Computed values

Crystal & Space group & Case & Functional & Poisson's ratio (Hill average) & Longitudinal speed of sound in a polycrystal [km/s] & Transverse speed of sound in a polycrystal [km/s] & Elastic Debye temperature [K] \\
\hline
rhodium ditelluride (RhTe$_2$) & Pa-3 & - & DFT-PBEsol & 0.284 & 4.610 & 2.533 & 299.4 \\
B20 PtAl & P2$_1$3 & at 2.5 GPa & DFT-PBEsol & 0.326 & 5.038 & 2.559 & 352.1 \\
antifluorite potassium sulfide & - & - & PET-OMAD-S (machine-learned potential) & 0.267 & 4.248 & 2.394 & 247.5 \\
vacancy-ordered double perovskite cesium hexachloroplatinate & - & - & DFT-PBEsol & 0.259 & 2.214 & 1.264 & 135.4 \\